With HISS, we obtain for the O vacancy (V_O) in bromellite (BeO) (net magnetization 0 μB (q = +2), 1 μB (q = +1)) a mass-weighted structural difference ΔQ = (Σ mi ΔR_i²)^½ between charge states +2 and +1 of 1.81 amu^½ Å and a peak atomic displacement for the +2/+1 charge-state pair of 0.37 Å.
With a collision-limit estimate on r2SCAN-D4//PBE0-D3(BJ), we obtain for the gas-phase reaction AlMeCl2(AsH3) → AlMeCl2 + AsH3 (remark: not checked against measurements) a log10 of an upper bound on the high-pressure rate constant in s⁻¹ at 200 °C of 12.2.
With r2SCAN+rVV10, we obtain for the reaction ZrI2* + F* + HI(g) → ZrI3* + HF(g) at the added Zr atom (originally bonded to 6 F) on β-ZrF4(100) with one added ZrF4 unit (1.54 nm² cell) (remark: not checked against measurements) a ΔE of ligand uptake of 0.41 eV.
With hybrid DFT (HSE06), we obtain for Si on Al's site next to a vacancy of Al in wurtzite AlN (space group P63mc) (charge +1, spin 3/2, about C1 symmetry, nucleus: N with 3 Al at 1.87 to 1.89 Å, 3.52 Å from the atom with the most spin, mean of 2 alike) (remark: the ground state is unsure) a site-projected net spin of p character (PAW sphere) of 0.515 electrons.
Calculations on a Pca2_1 ZrO₂(001) ferroelectric capacitor with IrAl(110) top and bottom electrodes in short circuit (8 cation planes thick, CsCl-type IrAl strained to fit the film, abrupt single-domain model, polarization counted from cubic fluorite, polarized from bottom to top, with one O moved from the film's outermost layer into the electrode at the top interface, one per 80 Å², neutral cell, planes counted from the interface that the polarization points away from) with r2SCAN+rVV10 (remark: not checked against measurements) yield an avg. cation Bader charge, cation plane no. 1 of 2.54 e, an avg. cation Bader charge, cation plane no. 2 of 2.68 e, an avg. cation Bader charge, cation plane no. 3 of 2.68 e, an avg. cation Bader charge, cation plane no. 4 of 2.68 e, an avg. cation Bader charge, cation plane no. 5 of 2.68 e and an avg. cation Bader charge, cation plane no. 6 of 2.68 e.
Calculations on OH⁻-mediated Ge–Si bond scission in the SiGe model cluster Ge(SiH₃)(OH)F-SiH₃ in water (with 3 extra explicit water molecules and 1 M etchant, via an associative route) with LC-ωPBE-D3(BJ)/SMD//B3LYP-D4 (remark: this method missed its lab check) yield a ΔG of the product complex vs. separated reactants (25 °C) of -41.9 kJ/mol.
Calculations on reacted HI (split into I (on Ta) and H (on Ta)) on distorted form of the adsorbate-free c-TaN(100) surface (surface coverage 0.65 nm⁻²) with r2SCAN on r2SCAN+rVV10 geometries (remark: the thin slab distorts; the surface is metastable, as it has a lower form; other products may be lower) yield a surface work function in the presence of the adsorbate of 3.84 eV.
Calculations on gaseous SiH3(NC4H8) (name: (pyrrolidino)silane) with G0W0@ωB97X-D3(BJ)//ωB97X-D3(BJ) yield an IE of occupied level 7, numbered from the top with degenerate levels merged of 12.7 eV, an IE of occupied level 8, numbered from the top with degenerate levels merged of 13.5 eV, an IE of occupied level 9, numbered from the top with degenerate levels merged of 14.3 eV, an IE of occupied level 10, numbered from the top with degenerate levels merged of 15.1 eV, an IE of occupied level 11, numbered from the top with degenerate levels merged of 15.8 eV and an IE of occupied level 12, numbered from the top with degenerate levels merged of 16.6 eV.
With DFT (LDA), we obtain for monoclinic (P21/c) ZrO2 with Sn on 6.25% of the cation sites (clamped to the polar phase's (111) plane at +2% biaxial strain, in its own lowest orientation, one quasi-random Zr30Sn2O64 cell) (remark: not checked against measurements) a smallest of the three pseudocubic lattice parameters of 4.925 Å, a median of the three pseudocubic lattice parameters of 5.077 Å and a largest pseudocubic lattice parameter of 5.293 Å.
With rev-vdW-DF2//r2SCAN+rVV10, we obtain for the reaction Ga(HCOO)2* + F* + HCOOH(g) → Ga(HCOO)3* + HF(g) at the added Ga atom (originally bonded to 6 F) on GaF₃(011̄2) with an extra GaF₃ formula unit (lateral cell area of 2.01 nm²) (remark: not checked against measurements; a state is an ion pair, not a neutral adsorbed molecule; a state may be metastable) a ΔE of ligand uptake of -0.05 eV.
With DFT (PBEsol), we obtain for the band of the Si-O stretch of OH bonded to Si and Zn (one mode per cell) at the reacting site before the step Zn-O-H* + Hf(NMe2)4 → Zn-O-Hf(NMe2)3* + HNMe2 (earlier: ZnMe2 binds at O-H and loses Me as CH4, then H2O replaces the grafted group's Me with OH, releasing CH4) on α-cristobalite SiO2(101) with 4.9 single silanols per nm² (1.6 nm² cell) a d_avg of the bonds involved in the stretching mode of 1.670 Å.
Calculations on SiH₃N(CH₃)₂* → SiH₂N(CH₃)₂* + H* on a NiSi(111) slab (Ni/Si-terminated) with a preadsorbed EtCp coverage of 1.9 nm⁻² (simulation cell of 1.54 nm² in the surface plane) with RPBE//rev-vdW-DF2 (remark: the saddle has no imaginary mode on a rigid slab; the saddle is mainly another motion than the bond's breaking; the clean surface's cell may differ in width; the clean surface's value is doubtful) yield a difference in gas-referenced transition-state energy between the covered and clean surfaces (covered − clean) of 0.74 eV.
Calculations on the reaction Ti(C6H6)2(g) + 2 SiH4(g) → TiSi2(s) + C6H6(g) + 3 C2H2(g) + 4 H2(g) with rev-vdW-DF2 (remark: this method missed its lab check, putting depositions too far uphill) yield a reaction energy from total electronic energies of 5.19 eV, a reaction Gibbs energy at 200 °C with all gaseous species at partial pressures of 1 bar of 1.50 eV, a reaction Gibbs energy at 300 °C with all gaseous species at partial pressures of 1 bar of 0.80 eV and a reaction Gibbs energy at 400 °C with all gaseous species at partial pressures of 1 bar of 0.10 eV.
Calculations on a Si vacancy (V_Si) near the interface of a coherent Si₀.₅Ge₀.₅ film on Si(001) (7.5 Å on the Si side of interface 1, site bonded to 4 Si atoms) with DFT (r2SCAN) (remark: one site in one model; one charge is only metastable; the same calculation in HSE06 missed its lab check) yield an ε(+2/+1) − E_VBM, Si₀.₅Ge₀.₅ of -0.45 eV and an ε(+1/0) − E_VBM, Si₀.₅Ge₀.₅ of -0.39 eV.
Calculations on BH₂Br + AlH₃ → BH₃ + AlH₂Br (gas-phase ligand exchange) with r2SCAN-D4//ωB97X-D3(BJ) (remark: not checked against measurements) yield a ΔrH(298 K) of -72.0 kJ/mol.
Calculations on an In atom (bonded to 5 O; to 6 O without the defect; 2.47 Å from the defect) at an O vacancy (charge 0; the missing O was bonded to 2 In and 2 Zn; nearest metals In at 1.5 Å, Zn at 2.0 Å, In at 2.5 Å, Zn at 2.5 Å and Zn at 3.3 Å) in a-In-Zn-O (cation ratio In:Zn = 1:5) with DFT (r2SCAN) (remark: not checked against measurements; a learned potential made the glass; includes a lasting rearrangement of the glass; with the core hole its sign may differ) yield an initial-state chemical shift of the In 1s binding energy from its mean in the defect-free film of 0.18 eV and an In 1s binding energy shift in the initial-state approximation, relative to the same atom without the defect of 0.34 eV.